{"compound": "Mg2WPd9", "space_group": "P4/mmm", "system": "substitutional Sn on the Mg site, substitution level 1/8", "method": "DFT (PBEsol)", "density of states within about 0.4 eV of the Fermi energy [states/eV per atom]": 0.610}
{"compound": "TiCoSi", "space_group": "P4/nmm", "system": "neutral Co-site vacancy, periodic cell with 24 atoms", "method": "DFT-LDA", "density of states within about 0.4 eV of the Fermi energy [states/eV per atom]": 0.794}
{"compound": "Sc6AgTe2", "space_group": "P-62m", "method": "DFT (PBEsol)", "density of states within about 0.4 eV of the Fermi energy [states/eV per atom]": 1.092}
{"compound": "LaScZn4", "space_group": "F-43m", "system": "neutral Sc on the La site, periodic cell with 24 atoms", "method": "HSE06 hybrid DFT", "density of states within about 0.4 eV of the Fermi energy [states/eV per atom]": 0.524}
{"compound": "Ba2GaAl4Si3", "space_group": "P-4m2", "method": "DFT (PBEsol)", "density of states within about 0.4 eV of the Fermi energy [states/eV per atom]": 0.374}
{"compound": "Ti3Pd2Al2", "space_group": "R-3m", "method": "DFT (PBEsol)", "density of states within about 0.4 eV of the Fermi energy [states/eV per atom]": 0.899, "DOS spin polarization near EF [%]": 6.75, "maximum local spin moment [μ_B]": 0.805}
{"compound": "SnGe4Si9", "space_group": "R3m", "system": "neutral Si-site vacancy (site 8 of 9), periodic cell with 42 atoms", "method": "HSE06 hybrid DFT", "density of states within about 0.4 eV of the Fermi energy [states/eV per atom]": 0.106}
{"compound": "Y6Bi2Sb3Te", "space_group": "C2/m", "method": "r2SCAN+D3(BJ)-ATM", "density of states within about 0.4 eV of the Fermi energy [states/eV per atom]": 0.210}